Simulation summary

Within r2SCAN+rVV10 shifted to the HSE06 gap, triclinic C<sub>10</sub>H<sub>8</sub>ClCuN<sub>2</sub>S [P-1, No. 2] is found to have a long-wavelength limit of the optical refractive index n<sub>∞</sub> of 1.98, an optical permittivity ε<sub>opt</sub> of 3.92, a 589 nm refractive index of 2.16, a Δn (long-wavelength limit) of 0.314, an optical birefringence at 589 nm of 0.482 and a lowest photon energy with direct absorption coefficient α<sub>dir</sub> ≥ 1 μm⁻¹ of 2.46 eV.

Within r2SCAN shifted to the HSE06 gap, triclinic Cs2 O13 P4 Ti1 [P-1, No. 2] is found to have a long-wavelength limit of the optical refractive index n<sub>∞</sub> of 1.65, an optical permittivity ε<sub>opt</sub> of 2.72, a 589 nm refractive index of 1.67, a Δn (long-wavelength limit) of 0.055, an optical birefringence at 589 nm of 0.065 and an Abbe number V<sub>d</sub> of 36.

monoclinic K3 S3 Ti1 [C2/m, No. 12] was studied in r2SCAN+rVV10 shifted to the HSE06 gap, where its long-wavelength limit of the optical refractive index n<sub>∞</sub> equals 2.02, its optical permittivity ε<sub>opt</sub> equals 4.09, its 589 nm refractive index equals 2.14, its Δn (long-wavelength limit) equals 0.206, its optical birefringence at 589 nm equals 0.329 and its lowest photon energy with direct absorption coefficient α<sub>dir</sub> ≥ 1 μm⁻¹ equals 1.77 eV.

rhombohedral Al3 B4 La1 O12 [R32, No. 155] was studied in r2SCAN shifted to the HSE06 gap, where its long-wavelength limit of the optical refractive index n<sub>∞</sub> equals 1.72, its optical permittivity ε<sub>opt</sub> equals 2.94, its 589 nm refractive index equals 1.73, its Δn (long-wavelength limit) equals 0.057, its optical birefringence at 589 nm equals 0.059 and its Abbe number V<sub>d</sub> equals 82.

monoclinic Bi1 Cd1 H1 K2 [P2<sub>1</sub>/m, No. 11] was studied in r2SCAN shifted to the HSE06 gap+SOC, where its long-wavelength limit of the optical refractive index n<sub>∞</sub> equals 2.88, its optical permittivity ε<sub>opt</sub> equals 8.31, its 589 nm refractive index equals 3.23, its Δn (long-wavelength limit) equals 0.764, its optical birefringence at 589 nm equals 0.560 and its lowest photon energy with direct absorption coefficient α<sub>dir</sub> ≥ 1 μm⁻¹ equals 0.93 eV.

monoclinic C<sub>16</sub>H<sub>12</sub>CoN<sub>6</sub>S<sub>2</sub> [C2/c, No. 15] was studied in r2SCAN+rVV10 shifted to the HSE06 gap, where its long-wavelength limit of the optical refractive index n<sub>∞</sub> equals 1.82, its optical permittivity ε<sub>opt</sub> equals 3.30, its 589 nm refractive index equals 1.86, its Δn (long-wavelength limit) equals 0.217, its optical birefringence at 589 nm equals 0.234 and its Abbe number V<sub>d</sub> equals 24.

Within r2SCAN shifted to the HSE06 gap, Rb2KCdF5 [Immm] is found to have a long-wavelength limit of the optical refractive index n<sub>∞</sub> of 1.44, an optical permittivity ε<sub>opt</sub> of 2.07, a 589 nm refractive index of 1.45, a Δn (long-wavelength limit) of 0.009, an optical birefringence at 589 nm of 0.010 and an Abbe number V<sub>d</sub> of 81.

Within r2SCAN+U shifted to the HSE06 gap, LiWO3 [C2/m] is found to have a long-wavelength limit of the optical refractive index n<sub>∞</sub> of 2.29, an optical permittivity ε<sub>opt</sub> of 5.26, a 589 nm refractive index of 2.52, a Δn (long-wavelength limit) of 0.583, an optical birefringence at 589 nm of 0.928 and a lowest photon energy with direct absorption coefficient α<sub>dir</sub> ≥ 1 μm⁻¹ of 2.33 eV.

C14H20Co3N22O10 [P-1] was studied in r2SCAN+rVV10 shifted to the HSE06 gap, where its long-wavelength limit of the optical refractive index n<sub>∞</sub> equals 1.63, its optical permittivity ε<sub>opt</sub> equals 2.66, its 589 nm refractive index equals 1.65, its Δn (long-wavelength limit) equals 0.191, its optical birefringence at 589 nm equals 0.204 and its Abbe number V<sub>d</sub> equals 41.

Al(NH3)2I3 [C2/m] was studied in r2SCAN shifted to the HSE06 gap+SOC, where its long-wavelength limit of the optical refractive index n<sub>∞</sub> equals 1.95, its optical permittivity ε<sub>opt</sub> equals 3.78, its 589 nm refractive index equals 2.01, its Δn (long-wavelength limit) equals 0.195, its optical birefringence at 589 nm equals 0.227 and its Abbe number V<sub>d</sub> equals 21.

Within r2SCAN+rVV10 shifted to the HSE06 gap, cubic Al1 Cl6 Na1 Rb2 [Fm-3m, No. 225] is found to have a long-wavelength limit of the optical refractive index n<sub>∞</sub> of 1.67, an optical permittivity ε<sub>opt</sub> of 2.80, a 589 nm refractive index of 1.69, an Abbe number V<sub>d</sub> of 52, a lowest photon energy with direct absorption coefficient α<sub>dir</sub> ≥ 1 μm⁻¹ of 6.22 eV and a calculated optical absorption onset relative to E<sub>g</sub> of 0.51 eV.

CaYCuTe3 [Cmcm] was studied in r2SCAN+rVV10 shifted to the HSE06 gap, where its long-wavelength limit of the optical refractive index n<sub>∞</sub> equals 2.93, its optical permittivity ε<sub>opt</sub> equals 8.60, its 589 nm refractive index equals 3.38, its Δn (long-wavelength limit) equals 0.032, its optical birefringence at 589 nm equals 0.086 and its lowest photon energy with direct absorption coefficient α<sub>dir</sub> ≥ 1 μm⁻¹ equals 1.76 eV.

Within r2SCAN shifted to the HSE06 gap, BaGeReO6 [P312] is found to have a long-wavelength limit of the optical refractive index n<sub>∞</sub> of 2.09, an optical permittivity ε<sub>opt</sub> of 4.38, a 589 nm refractive index of 2.37, a Δn (long-wavelength limit) of 0.184, an optical birefringence at 589 nm of 0.477 and a lowest photon energy with direct absorption coefficient α<sub>dir</sub> ≥ 1 μm⁻¹ of 2.17 eV.

orthorhombic Ba2 Bi2 Sr1 [Cmc2<sub>1</sub>, No. 36] was studied in r2SCAN+rVV10 shifted to the HSE06 gap, where its long-wavelength limit of the optical refractive index n<sub>∞</sub> equals 2.95, its optical permittivity ε<sub>opt</sub> equals 8.72, its 589 nm refractive index equals 3.97, its Δn (long-wavelength limit) equals 0.005, its optical birefringence at 589 nm equals 0.589 and its lowest photon energy with direct absorption coefficient α<sub>dir</sub> ≥ 1 μm⁻¹ equals 1.38 eV.

Sr2Ca2Bi2S [I4/mmm] was studied in r2SCAN shifted to the HSE06 gap+SOC, where its long-wavelength limit of the optical refractive index n<sub>∞</sub> equals 3.20, its optical permittivity ε<sub>opt</sub> equals 10.3, its 589 nm refractive index equals 3.59, its Δn (long-wavelength limit) equals 0.192, its optical birefringence at 589 nm equals 0.164 and its lowest photon energy with direct absorption coefficient α<sub>dir</sub> ≥ 1 μm⁻¹ equals 0.90 eV.

monoclinic Fe1 Li3 O4 [P2/c, No. 13] was studied in r2SCAN+U shifted to the HSE06 gap, where its long-wavelength limit of the optical refractive index n<sub>∞</sub> equals 2.53, its optical permittivity ε<sub>opt</sub> equals 6.40, its 589 nm refractive index equals 2.85, its Δn (long-wavelength limit) equals 0.234, its optical birefringence at 589 nm equals 0.356 and its lowest photon energy with direct absorption coefficient α<sub>dir</sub> ≥ 1 μm⁻¹ equals 2.84 eV.

Within r2SCAN shifted to the HSE06 gap, Na2ZrGeS5 [Cmc21] is found to have a long-wavelength limit of the optical refractive index n<sub>∞</sub> of 2.34, an optical permittivity ε<sub>opt</sub> of 5.49, a 589 nm refractive index of 2.52, a Δn (long-wavelength limit) of 0.093, an optical birefringence at 589 nm of 0.141 and a lowest photon energy with direct absorption coefficient α<sub>dir</sub> ≥ 1 μm⁻¹ of 2.02 eV.

Within r2SCAN+rVV10 shifted to the HSE06 gap, C9H18N2O2 [P-1] is found to have a long-wavelength limit of the optical refractive index n<sub>∞</sub> of 1.59, an optical permittivity ε<sub>opt</sub> of 2.54, a 589 nm refractive index of 1.61, a Δn (long-wavelength limit) of 0.139, an optical birefringence at 589 nm of 0.148 and an Abbe number V<sub>d</sub> of 54.

Experimentally, CaGa2O4 (phase not stated) has a refractive index of 1.751 (at 589 nm, least principal value). Within r2SCAN shifted to the HSE06 gap, calcium-ferrite-type CaGa<sub>2</sub>O<sub>4</sub> [Pnma, No. 62] is found to have a long-wavelength limit of the optical refractive index n<sub>∞</sub> of 1.92, an optical permittivity ε<sub>opt</sub> of 3.68, a 589 nm refractive index of 1.94, a Δn (long-wavelength limit) of 0.027, an optical birefringence at 589 nm of 0.027 and an Abbe number V<sub>d</sub> of 50.

C4H7N5O2 [P21/c] was studied in r2SCAN+rVV10 shifted to the HSE06 gap, where its long-wavelength limit of the optical refractive index n<sub>∞</sub> equals 1.70, its optical permittivity ε<sub>opt</sub> equals 2.90, its 589 nm refractive index equals 1.74, its Δn (long-wavelength limit) equals 0.389, its optical birefringence at 589 nm equals 0.433 and its Abbe number V<sub>d</sub> equals 29.

Within r2SCAN shifted to the HSE06 gap, monoclinic Ga1 Ge1 N1 Sr2 [P2<sub>1</sub>/m, No. 11] is found to have a long-wavelength limit of the optical refractive index n<sub>∞</sub> of 3.29, an optical permittivity ε<sub>opt</sub> of 10.8, a 589 nm refractive index of 3.11, a Δn (long-wavelength limit) of 0.867, an optical birefringence at 589 nm of 0.652 and a lowest photon energy with direct absorption coefficient α<sub>dir</sub> ≥ 1 μm⁻¹ of 1.37 eV.

Within r2SCAN+rVV10 shifted to the HSE06 gap, rhombohedral Mn3 Pt1 S8 [R-3m, No. 166] is found to have a long-wavelength limit of the optical refractive index n<sub>∞</sub> of 3.66, an optical permittivity ε<sub>opt</sub> of 13.4, a 589 nm refractive index of 3.74, a Δn (long-wavelength limit) of 0.853, an optical birefringence at 589 nm of 1.021 and a lowest photon energy with direct absorption coefficient α<sub>dir</sub> ≥ 1 μm⁻¹ of 1.37 eV.

Within r2SCAN shifted to the HSE06 gap, K4Au3I [R-3m] is found to have a long-wavelength limit of the optical refractive index n<sub>∞</sub> of 2.36, an optical permittivity ε<sub>opt</sub> of 5.59, a 589 nm refractive index of 2.72, a Δn (long-wavelength limit) of 0.015, an optical birefringence at 589 nm of 0.041 and a lowest photon energy with direct absorption coefficient α<sub>dir</sub> ≥ 1 μm⁻¹ of 2.44 eV.

Within r2SCAN+rVV10 shifted to the HSE06 gap, rhombohedral Sc1 Se3 Y1 [R3, No. 146] is found to have a long-wavelength limit of the optical refractive index n<sub>∞</sub> of 2.63, an optical permittivity ε<sub>opt</sub> of 6.94, a 589 nm refractive index of 2.96, a Δn (long-wavelength limit) of 0.004, an optical birefringence at 589 nm of 0.083 and a lowest photon energy with direct absorption coefficient α<sub>dir</sub> ≥ 1 μm⁻¹ of 2.40 eV.